LAK on r²SCAN geometries run on Ge-doped AlAs (F-43m, 6.8×10²⁰ cm⁻³, 3.12% of As sites substituted), periodically doped with neutral impurities, r2SCAN cell parameters from before doping, excluding SOC (remark: not checked against measurements) finished: rigid-band Fermi energy measured downward from the valence band edge of the dopant-free host at matched hole density = 0.146 eV, DOS at the Fermi level in the rigid-band approximation (undoped host, same hole density) = 6.9e+21 per eV per cm³
r2SCAN run on ZnSe (F-43m) with Li on 6.25% of the Zn sites (1.4×10²¹ cm⁻³), periodic array of neutral dopants, at the undoped r2SCAN lattice, no spin-orbit coupling (remark: not checked against measurements) finished: hole Fermi energy (E_v − E_F) with the acceptors replaced by host atoms and their holes compensated by jellium = 0.223 eV